Computed values

| Compound | System | Functional | Remark | Square of the thickness-mode electromechanical coupling factor kt [%] |
|---|---|---|---|---|
| wurtzite GaN with 8.33% Be and 8.33% Zr on the cation sublattice | fully relaxed, single Ga₄₀Be₄Zr₄N₄₈ SQS | DFT (PBEsol) | not checked against measurements | 2.6 |
| In-doped wurtzite AlN with In on 8.33% of cation sites | (0001)-oriented film at -2% biaxial strain, single Al₄₄In₄N₄₈ special quasirandom structure | DFT (LDA) | the same calculation in r2SCAN+rVV10 missed its lab check | 4.0 |
| wurtzite ZnO with 4.17% Li and 4.17% Sc on the cation sublattice | fully relaxed, single Zn₄₄Li₂Sc₂O₄₈ SQS | hybrid DFT (HSE06) | not checked against measurements | 8.5 |
| wurtzite AlN with 4.17% Mg and 4.17% Hf on the cation sublattice | fully relaxed, single Al₄₄Mg₂Hf₂N₄₈ SQS | DFT (LDA) | the same calculation in r2SCAN+rVV10 missed its lab check | 10.4 |